| Formula | Symmetry | Case | Functional | Remark | Result |
|---|---|---|---|---|---|
| CsAgC₂ | P4₂/mmc, #131 | - | PBEsol | - | formation energy per atom 0.4 eV per atom |
| Sn₅ZnS₃Se₃ | R3, #146 | - | PBEsol | without LO-TO splitting | ω_max(Γ) 213 cm⁻¹ |
| TaNbRh₄Al₆ | I4/mmm, #139 | - | r²SCAN-L | - | atomic volume 14 Å^3/atom |
| B₅N₄Sb | I4̄m2, #119 | - | r²SCAN | - | atomic volume 8 Å^3/atom |
| HfNbWC2 | R3m | - | SevenNet-0 (machine-learned potential) | without LO-TO splitting | ω_max(Γ) 555 cm⁻¹ |
| YHf₂N₃ | P3̄m1, #164 | - | HSE06 | - | density of states within about 0.2 eV of the Fermi energy 0.203 states/eV per atom |
| In₂Ge₂ScGaTe₆ | C2, #5 | - | PBEsol | - | calculated energy gap 0.0 eV |
| LiAgSO4 | I-4 | - | MACE-MPA-0 (machine-learned potential) | - | bulk modulus B 40 GPa |
| Cs2Li3At5 | C2/m | +2.4% biaxial strain in the (100) plane | HSE06 | - | cell length a 16.95 Å; b-axis lattice constant 4.980 Å; cell parameter along the c axis 11.60 Å; density ρ 5.025 g/cm³; avg. NN distance r_NN 3.102 Å; smallest first-neighbour distance of astatine 2.810 Å |
| monoclinic NiP2 | C2/c | +1.5% biaxial strain in the (010) plane | r²SCAN | - | strain energy E_s 5.240 meV atom⁻¹; average in-plane normal stress (+ tensile, − compressive) 3.887 GPa |
| Hf₂PtPd | Amm2, #38 | - | HSE06 | - | atomic volume 19 Å^3/atom |
| In₂Pd₃Zn | P4/mmm, #123 | - | PBEsol | - | lowest optical phonon frequency at Γ (imaginary shown as negative) 74.29 cm⁻¹; 300 K lattice-scattering resistivity in the basal plane 11.12 uOhm cm; c-axis resistivity due to electron-phonon scattering at room temperature 11.94 uOhm cm; total EPC strength λ 0.503; electron mean free path at room temperature 10.53 nm |
| In₂Ga₂PSbAs₂ | Pm, #6 | - | r²SCAN | - | mean distance d_avg of the 4 nearest atoms from the Ga site 2.513 Å |
| Rb2SCl4IBr | I4mm | - | HSE06 | - | calculated energy gap 2.0 eV |
| GaGeTe | C2/m | - | rVV10 | - | atomic volume 29 Å^3/atom |
| YAgAuIn | I4̄m2, #119 | - | TM | - | atomic volume 20 Å^3/atom |